First-principles data

Crystal	System	Method	Result
hydroxylated α-cristobalite SiO2(101) (4.9 OH/nm², single silanols)	etch step (*NH)(*O)2SiF + HCl(g) → (*NH)(*O)SiClF + *OH (HCl breaking the Si-O back bond; NH in place of one of the site's O neighbours), 1.63 nm² cell	r2SCAN+rVV10	zero-point correction to the activation barrier (from the adsorbed state) 0.07 eV; zero-point correction to the transition-state energy (relative to the separated reactants) 0.12 eV; zero-point correction to the adsorption energy before reaction 0.05 eV; zero-point correction to the reaction energy (from the separated reactants to the product) 0.13 eV
Ge(111), with one H on each top Ge atom	etch step (*Ge)GeH3 + HF(g) → *GeH + GeH3F(g) (HF breaking the last Ge-Ge back bond), 1.25 nm² cell	r2SCAN+rVV10	zero-point correction to the activation barrier (from the adsorbed state) -0.08 eV; zero-point correction to the transition-state energy (relative to the separated reactants) -0.03 eV; zero-point correction to the adsorption energy before reaction 0.04 eV; zero-point correction to the reaction energy (from the separated reactants to the separated products) 0.01 eV